MoP$_{2}$S$_{2}$ (space group P6$_{3}$/mmc), (0001) surface / r2SCAN+rVV10 / surface energy: 0.18 J/m²
RbBe(BF4)F2 (space group Pm), (111) surface / DFT-r2SCAN / surface energy: 0.25 J/m²
Zn$_{4}$CoMnGe$_{3}$Te$_{9}$ (space group Cm), (20$\bar{1}$) surface / DFT-r2SCAN (remark: may be polar) / surface energy: 0.37 J/m²
NdCoSi (space group I41md), (112) surface / DFT-r2SCAN / surface energy: 1.29 J/m²
Pa2HfO7 (space group R-3m), (10-11) surface / DFT-r2SCAN / surface energy: 0.98 J/m²
Ni$_{2}$Mo$_{3}$O$_{8}$ (space group P6$_{3}$mc), (0001) surface / DFT-r2SCAN (remark: may be polar) / surface energy: 1.01 J/m²
AgInS$_{2}$ (AIS) (space group Pna2$_{1}$), (210) surface / DFT-r2SCAN / surface energy: 0.46 J/m²
TeS2 (space group P212121), (010) surface / r2SCAN+D4 / surface energy: 0.15 J/m²
LaRh$_{2}$Ga$_{2}$ (space group P4/nmm), (113) surface / DFT-r2SCAN / surface energy: 1.37 J/m²
YZn$_{2}$AlSe$_{5}$ (space group R3m), (11$\bar{2}$0) surface / r2SCAN+rVV10 / surface energy: 0.59 J/m²
ScPdAuGa (space group F-43m), (111) surface / DFT-r2SCAN / surface energy: 1.24 J/m²
HfWO$_{4}$ (space group P2$_{1}$/c), (011) surface / DFT-r2SCAN / surface energy: 1.47 J/m²
NaCdBi (space group P4/nmm), (001) surface / r2SCAN+rVV10 / surface energy: 0.26 J/m²
Fe$_{3}$CoAl$_{4}$ (space group Cmmm), (021) surface / DFT-r2SCAN / surface energy: 2.01 J/m²
Li8MnCr(PO4)2P2 (space group P-4), (102) surface / DFT-r2SCAN / surface energy: 0.81 J/m²
IrB (space group I41md), (107) surface / DFT-r2SCAN / surface energy: 2.03 J/m²